First-principles data

- BiIn₇Au₄ (P-43m, #215), neutral gold self-interstitial, periodic cell with 24 atoms: WC density of states within about 0.4 eV of the Fermi level 0.357 states/eV per atom
- RhNb₈ (I4/mmm, #139): PET-MAD-S 1.6 (machine-learned potential) energy of formation -0.1 eV/atom
- TiCo3 (P63/mmc), (0001) surface, 14.4 Å film: GGA-PBEsol work function 4.9 eV
- thortveitite (Sc₂Si₂O₇) (C2/m, #12), iridium replacing silicon, 1 of 8 replaced: r2SCAN+D3(BJ) net spin moment of the cell 1 μB, largest spin moment on one atom 0.463 μB
- HfY₅N₆(010) slab (C2/m, #12), 15.2 Å thick film: HSE density of states within about 0.2 eV of the Fermi level 0.205 states/eV per atom
- SnCdRb₂Cl₆ (R-3, #148): rVV10 (remark: without LO-TO splitting) top optical phonon 258 cm-1
- CrPO₅ (P4/n, #85), free-standing 2D crystal, layer count 2: optPBE-vdW largest spin moment on one atom 1.006 μB
- V₃Ta₃SiGe₂ (P-62m, #189): MS2 (remark: doubtful: it includes the strain energy of another functional's geometry) energy of formation -0.5 eV/atom
- SrPd2Al (R-3m): PET-OMat-S (machine-learned potential) volume 23 Å³/atom
- Ga₅InN₅As (Cm, #8), neutral copper interstitial, periodic cell with 36 atoms: GGA-PBEsol density of states within about 0.4 eV of the Fermi level 0.106 states/eV per atom
- Al₆Ir₂Nb₃Ta (P3m1, #156): GGA-PBEsol volume 15 Å³/atom
- Ti2CAs (P63/mmc), Al substituting for As, 5.56% Al: r²SCAN lattice constant a 3.185 Å, lattice constant c 12.08 Å, mean distance from the doped site to its 6 nearest neighbours 2.707 Å, change in volume per atom 0.072 %
- Co₄ZrHf₃ (R-3m, #166), neutral antisite cobalt on the hafnium sublattice (site 2 of 2), periodic cell with 32 atoms: r²SCAN mean outward shift of the defect site's first shell of neighbours 0.016 Å, largest shift of a host atom 0.109 Å
- Pb4SSe2Te (R3m), (11-20) surface, 6.5 Å film: HSE ionization energy 4.9 eV
- Cs2SnCl4Br2 (I4/mmm), (100) surface, 7.5 Å film: HSE electron affinity 4.0 eV
- FeHfBa₂O₆ (Fm-3m, #225), neutral barium vacancy, pure-element reservoirs, 30-atom supercell: r²SCAN defect formation energy 8.6 eV